DFT results

crystal & space group & case & theory & remark & result \\
\hline
BaSr$_2$InO & #123 & - & SevenNet-0 (machine-learned potential) & - & softest optical mode frequency at q = 0 (negative if unstable) 63.64 cm-1 \\
magnesium nitride (Mg$_3$N$_2$) & #164 & - & DFT (PBEsol) & - & softest optical mode frequency at q = 0 (negative if unstable) 204.6 cm-1 \\
Zr$_4$RuCu & #65 & +1% biaxial strain in the (100) plane, other dimensions held & DFT (r2SCAN) & - & softest optical mode frequency at q = 0 (negative if unstable) 93.93 cm-1 \\
MoAg$_2$ & #166 & - & PET-MAD-S 1.6 (machine-learned potential) & - & softest optical mode frequency at q = 0 (negative if unstable) 36.80 cm-1 \\
WGe & P213 & -3% uniaxial strain along [111] & SevenNet-l3i5 (machine-learned potential) & - & softest optical mode frequency at q = 0 (negative if unstable) 52.38 cm-1 \\
L10 NiPt & #123 & - & DFT (r2SCAN) & - & softest optical mode frequency at q = 0 (negative if unstable) 176.6 cm-1 \\
Cu$_2$HgSiSe$_4$ & #121 & -1.5% biaxial strain in the (001) plane & DFT (r2SCAN) & - & softest optical mode frequency at q = 0 (negative if unstable) 35.34 cm-1 \\
SiGe & #156 & +1.5% biaxial strain in the (0001) plane & DFT (r2SCAN) & - & softest optical mode frequency at q = 0 (negative if unstable) 61.75 cm-1 \\
KNaSe & P4/nmm & - & GAM & - & softest optical mode frequency at q = 0 (negative if unstable) 67.15 cm-1; ε$_∞$ (isotropic average) 3.812; polarization-averaged long-wavelength refractive index 1.952; birefringence (n$_e$ − n$_o$) -0.012 \\
CuHg2GaTe3S & Cm & +1.2% biaxial strain in the (001) plane & PET-OMAD-S+D3(BJ) (machine-learned potential) & - & softest optical mode frequency at q = 0 (negative if unstable) 28.47 cm-1 \\
AgGaSe2O8 & C2/m & -3% biaxial strain in the (001) plane & DFT (r2SCAN) & - & softest optical mode frequency at q = 0 (negative if unstable) 46.06 cm-1; ε$_∞$ (isotropic average) 3.308; polarization-averaged long-wavelength refractive index 1.819 \\
InGa$_4$PBi$_4$ & #160 & - & DFT (r2SCAN) & - & softest optical mode frequency at q = 0 (negative if unstable) 22.25 cm-1 \\
Zr$_3$Sn & #63 & on the lattice of Ti3Sn & DFT (PBEsol) & - & softest optical mode frequency at q = 0 (negative if unstable) 85.55 cm-1 \\
Al$_2$Se$_2$Te & #109 & - & PET-OMAD-S (machine-learned potential) & - & softest optical mode frequency at q = 0 (negative if unstable) 47.47 cm-1 \\
GaB$_3$Sb$_2$As$_2$ & #8 & - & DFT (PBEsol) & - & softest optical mode frequency at q = 0 (negative if unstable) 34.12 cm-1 \\
HfSeTe & #164 & - & r2SCAN+D3(BJ) & - & softest optical mode frequency at q = 0 (negative if unstable) 20.05 cm-1 \\
In3Al2P4Sb & Imm2 & - & DFT (PBEsol) & - & softest optical mode frequency at q = 0 (negative if unstable) 40.39 cm-1 \\
LaAlCO & R-3m & - & DFT (PBEsol) & - & softest optical mode frequency at q = 0 (negative if unstable) 83.73 cm-1 \\
MgSbO$_2$F & #11 & -2% uniaxial strain along [001] & rVV10 & - & softest optical mode frequency at q = 0 (negative if unstable) 82.57 cm-1 \\
platinum monogermanide (PtGe) & #12 & at 2 GPa & PET-MAD-S 1.6 (machine-learned potential) & - & softest optical mode frequency at q = 0 (negative if unstable) 56.56 cm-1 \\
YPt2Al3 & P6/mmm & - & BLYP & - & softest optical mode frequency at q = 0 (negative if unstable) 81.90 cm-1 \\
In$_2$AlPSb$_2$ & #8 & - & PET-OMat-S (machine-learned potential) & - & softest optical mode frequency at q = 0 (negative if unstable) 50.55 cm-1 \\
VB & Pnma & - & hybrid DFT (HSE06) & - & softest optical mode frequency at q = 0 (negative if unstable) 278.7 cm-1 \\
TaRuCo & #194 & at 6 GPa & DFT (PBEsol) & - & softest optical mode frequency at q = 0 (negative if unstable) 92.24 cm-1 \\
In$_5$Ga$_2$P$_3$As$_4$ & #160 & - & PET-OMAD-S (machine-learned potential) & - & softest optical mode frequency at q = 0 (negative if unstable) 26.45 cm-1 \\
Ga2AlAs3 & P-3m1 & - & GFN1-xTB (tight binding) & - & softest optical mode frequency at q = 0 (negative if unstable) 66.43 cm-1 \\
C$_5$P$_4$ & #161 & at 1.5 GPa & HSE06+D3(BJ) & - & softest optical mode frequency at q = 0 (negative if unstable) 43.74 cm-1 \\
NaLiTe & #62 & - & DFT (r2SCAN) & - & softest optical mode frequency at q = 0 (negative if unstable) 55.65 cm-1; ε$_∞$ (isotropic average) 4.785; polarization-averaged long-wavelength refractive index 2.188 \\
Sc$_2$InGaN$_4$ & #6 & on the lattice of Sc2InAlN4 & DFT (r2SCAN) & - & softest optical mode frequency at q = 0 (negative if unstable) 104.1 cm-1 \\
SnPtS2TeSe & C2/m & - & r2SCAN+D3(BJ) & - & softest optical mode frequency at q = 0 (negative if unstable) 69.28 cm-1 \\
YBaCuFeO5 & P4mm & +1% uniaxial strain along [001] & DFT (PBEsol) & not the ground state & softest optical mode frequency at q = 0 (negative if unstable) 86.19 cm-1 \\
Ga3Al2N2Sb3 & R3m & - & SevenNet-l3i5 (machine-learned potential) & - & softest optical mode frequency at q = 0 (negative if unstable) 21.65 cm-1 \\